{"formula": "α-cristobalite SiO2(101) surface with 4.9 single silanol groups/nm²", "case": "reaction O-Sn(NMe2)3* + H2 → O-SnH(NMe2)2* + HNMe2 (co-reactant's ligand exchange; following O-H* + Sn(NMe2)4 → O-Sn(NMe2)3* + HNMe2; the grafted Sn is bonded to one O of the surface), periodic cell with a 1.63 nm² cross section", "xc": "HSE06-D3(BJ)//r2SCAN+rVV10 with a ωB97M-V cluster correction", "remark": "not checked against measurements", "reactant adsorption energy (negative if bound) [eV]": -0.11, "reaction energy from separated reactants to separated products [eV]": -0.07, "reaction energy ΔEr before product desorption, referenced to the separated reactants [eV]": -0.58, "desorption energy E_des of the gaseous product [eV]": 0.51}
{"formula": "Cl-covered Ge(111)", "case": "reaction BH3(g) + Cl* → BH2* + HCl(g) (exchange with a surface group; the two bonds swap partners) at a surface Ge atom, 1.25 nm² slab cell", "xc": "HSE06-D3(BJ)//r2SCAN+rVV10", "remark": "not checked against measurements", "adsorption energy before reaction (negative if bound) [eV]": -0.27, "reaction energy from separated reactants to separated products [eV]": 0.29, "energy of the adsorbed products relative to the separated reactants, before desorption [eV]": 0.13, "E_des of the gaseous product [eV]": 0.17}